Calculations on InSiS3 [P-31m, No. 162] (temperature: 300, carriers: electrons, doping: 19) with r2SCAN's bands with HSE06+D3's correction to the gap (with spin-orbit coupling) yield a computed band gap with spin-orbit coupling of 2.15 eV.
Calculations on Lu15YV16O64 [I-4m2, No. 119] with DFT-HSE06 yield a computed band gap with spin-orbit coupling of 4.48 eV.
With HSEsol, we obtain for Cs16Cu16TeSe15 [Fmm2] a computed band gap with spin-orbit coupling of 2.49 eV, a density of 4.33 g/cm³ and an energy above competing phases of 28 meV/atom.
With DFT-HSE06, we obtain for TlAl7Si16O40(O2)4 [P1, No. 1] a computed band gap with spin-orbit coupling of 5.07 eV.
Calculations on Al8As7P [F-43m] with DFT-HSE06 yield a computed band gap with spin-orbit coupling of 1.93 eV, a density of 3.54 g/cm³ and an energy above competing phases of 4 meV/atom.
With HSEsol, we obtain for In16Te8Se15S [Cm] a computed band gap with spin-orbit coupling of 2.02 eV, a density of 4.98 g/cm³ and an energy above competing phases of 2 meV/atom.
With DFT-HSE06, we obtain for La24Ti11GeO60 [Pm, No. 6] a computed band gap with spin-orbit coupling of 5.11 eV.
With DFT-HSE06, we obtain for Ba8Y3BiSb4O24 [Pm-3m, No. 221] a computed band gap with spin-orbit coupling of 3.98 eV.
With DFT-HSE06, we obtain for La2Ti3O9 [C2/m, No. 12] a computed band gap with spin-orbit coupling of 3.55 eV.
Calculations on YAg16In7B8S32 [I-4, No. 82] with DFT-HSE06 yield a computed band gap with spin-orbit coupling of 2.19 eV, a density of 4.73 g/cm³ and an energy above competing phases of 46 meV/atom.
Calculations on Ba16SbP7O24N8 [Cm, No. 8] with r2SCANh yield a computed band gap with spin-orbit coupling of 4.16 eV, a density of 5.49 g/cm³ and an energy above competing phases of 40 meV/atom.
With HSEsol, we obtain for ordered Mg0.25Cd0.5Zn0.25Te0.9375S0.0625 [P1, No. 1] a computed band gap with spin-orbit coupling of 1.70 eV, a density of 5.29 g/cm³ and an energy above competing phases of 31 meV/atom.
Calculations on La24ZrTi11O60 [Pm, No. 6] with DFT-HSE06 yield a computed band gap with spin-orbit coupling of 5.13 eV.
With HSE06+D3, we obtain for ordered In0.25Ga0.75N5O14 [I-4, No. 82] a computed band gap with spin-orbit coupling of 3.81 eV, a density of 2.35 g/cm³ and an energy above competing phases of 1 meV/atom.
Calculations on Mg16TaNb31O96 [P1] with DFT-HSE06 yield a computed band gap with spin-orbit coupling of 5.20 eV.
Calculations on ordered Ba0.25Sr1.75MnGe2OS6 [Cm, No. 8] with DFT-HSE06 yield a computed band gap with spin-orbit coupling of 3.42 eV.
With r2SCANh, we obtain for ordered MgSn0.9375Ge0.0625O3 [R3, No. 146] a computed band gap with spin-orbit coupling of 4.52 eV, a density of 5.64 g/cm³ and an energy above competing phases of 18 meV/atom.
Calculations on Pm16MoSe7O48 [P-1, No. 2] with DFT-HSE06 (remark: 4f levels left out) yield a computed band gap with spin-orbit coupling of 3.97 eV.
With HSEsol, we obtain for Cu12Nb3SbTe16 [I-43m, No. 217] a computed band gap with spin-orbit coupling of 0.46 eV, a density of 6.39 g/cm³ and an energy above competing phases of 46 meV/atom.
With r2SCANh, we obtain for Zn15SnTa8N24 [P1, No. 1] a computed band gap with spin-orbit coupling of 1.55 eV, a density of 7.79 g/cm³ and an energy above competing phases of 57 meV/atom.
With r2SCAN+U, we obtain for Mn16O3SeF24 [I222] a computed band gap with spin-orbit coupling of 2.90 eV.
With B3LYP, we obtain for ScGa3Al8P12 [P1, No. 1] a computed band gap with spin-orbit coupling of 2.95 eV, a density of 2.71 g/cm³ and an energy above competing phases of 55 meV/atom.
Calculations on ordered ZnTe0.125Se0.875 [F-43m, No. 216] with DFT-HSE06 yield a computed band gap with spin-orbit coupling of 1.94 eV.
With DFT-HSE06, we obtain for YAl7N8 [Cm] a computed band gap with spin-orbit coupling of 4.53 eV.
With r2SCANh, we obtain for Sr24SnGe7O40 [Imm2] a computed band gap with spin-orbit coupling of 3.92 eV, a density of 5.22 g/cm³ and an energy above competing phases of 46 meV/atom.
With r2SCANh, we obtain for ordered Zn2Sn0.125Si0.875O4 [I-4, No. 82] a computed band gap with spin-orbit coupling of 3.99 eV, a density of 4.84 g/cm³ and an energy above competing phases of 40 meV/atom.
With DFT-HSE06, we obtain for BiAl7Si16O42(O2)3 [P1, No. 1] a computed band gap with spin-orbit coupling of 3.59 eV.
Calculations on CaPb7Ti12O32 [Cm, No. 8] with HSE06+D3 yield a computed band gap with spin-orbit coupling of 2.80 eV, a density of 6.26 g/cm³ and an energy above competing phases of 43 meV/atom.
Calculations on LuAg2GaAl8S16 [I-4m2] with DFT-HSE06 yield a computed band gap with spin-orbit coupling of 2.80 eV, a density of 3.13 g/cm³ and an energy above competing phases of 72 meV/atom.
With DFT-HSE06, we obtain for ordered LaZr0.125Ti0.875SbO6 [P312, No. 149] a computed band gap with spin-orbit coupling of 4.74 eV, a density of 5.54 g/cm³ and an energy above competing phases of 7 meV/atom.
With r2SCANh, we obtain for HgTi8Sn15O32 [Cm, No. 8] a computed band gap with spin-orbit coupling of 1.70 eV, a density of 5.65 g/cm³ and an energy above competing phases of 70 meV/atom.
Calculations on ordered Al2GeTe0.9375Se0.0625 [P-4, No. 81] with HSEsol yield a computed band gap with spin-orbit coupling of 1.38 eV, a density of 4.00 g/cm³ and an energy above competing phases of 2 meV/atom.